Simulation summary

| crystal | symmetry | system | theory | remark | result |
|---|---|---|---|---|---|
| a bilayer of ZrSSe (S-Zr-Se from the bottom) on ZrS2 midway between AbC AcB and AbC BaC stacking | - | sites lettered from the bottom, anions in capitals, strained to a common lattice | HSE06-D3(BJ) on r²SCAN+rVV10 geometries | not checked against measurements | electrostatic potential step (vacuum above minus below) -42.9 mV |
| bare Mo(110) surface | - | band of the C-H stretch of CH3 bonded to three Mo (the 3rd highest in wavenumber of 3 such; one mode per cell) at the reacting site after the step InMe3 → InMe2* + Me*, 1.1 nm² surface cell | rev-vdW-DF2 | such values missed their lab check in r2SCAN+rVV10; the product may have lower forms | harmonic wavenumber 2587 cm-1 |
| thermal Ru ALD recipe on Ru(10-11) with a Ru(C₆H₆)(CHD) dose, then a dose of O₂, then one of H₂ | - | doses: 10 Pa for 2 s then 100 Pa for 10 s then 100 Pa for 10 s, with 5 s purges, chd: 1,3-cyclohexadiene | a mean-field microkinetic model on optB88-vdW//rev-vdW-DF2 (worse than guessing on published processes) | this model missed its lab check; the model has no sink for the precursor's carbon, so any that stays limits growth; saturation is unsure, as dense layers rebuild the surface; the window has gaps | lowest temperature of the ALD window (scanned from 50 to 400 °C) 100 °C |
| Al/Cu-terminated θ-CuAl₂(101) slab with adsorbed CN | - | supercell area of 1.41 nm² | r²SCAN+rVV10//rev-vdW-DF2 | not checked against measurements; the surface itself rearranges; at best metastable in rev-vdW-DF2; may be far too high, as forms that rebuild the surface were set aside | mean formation energy per adsorbate (7.8 per nm², against CH4(g), NH3(g) and H2(g)) 2.69 eV; mean formation energy per adsorbate (8.5 per nm², against CH4(g), NH3(g) and H2(g)) 2.78 eV |
| a-InGaZnO (In:Ga:Zn = 3:2:1) | - | In atom (bonded to 5 O at 2.01 to 2.35 Å), defect-free, melt-quenched sample 8 | r²SCAN with semicore states | such values missed their lab check, which had only other elements; a learned potential made the glass | quadrupole coupling C_Q of ¹¹⁵In -326 MHz |
| gas-phase SiH₄ oxidative addition to the (acac)Cu fragment giving (acac)CuH(SiH₃) | - | acac: acetylacetonate | ωB97X-D3(BJ) | a species has a lower, rearranged form; a species is a high-lying triplet, not what would really form | Si-H distance (broken bond, in the product) 3.34 Å; Si-H Mayer bond order (broken bond, in the product) 0.00; Cu-Si distance (new bond in the product) 2.71 Å; Cu-Si Mayer bond order (new bond in the product) 0.30; Cu-H distance (new bond in the product) 1.51 Å; Cu-H Mayer bond order (new bond in the product) 0.90 |
| gas-phase ion-pair formation e⁻ + TiCl2(NEtMe) → TiCl(NEtMe)⁺ + Cl⁻ + e⁻ | - | - | CCSD(T)//ωB97X-D3(BJ) | not checked against measurements | thermochemical threshold energy at 0 K 7.71 eV |
| alpha-quartz silica | #154 | Hᵢ-Ga(Si), energetically preferred configuration in each charge state | HSEsol | not checked against measurements | lowest principal value of the elastic dipole (positive if it expands the crystal) (charge 0) 0.4 eV; middle principal value of the elastic dipole (positive if it expands the crystal) (charge 0) 1.2 eV; highest principal value of the elastic dipole (positive if it expands the crystal) (charge 0) 4.4 eV |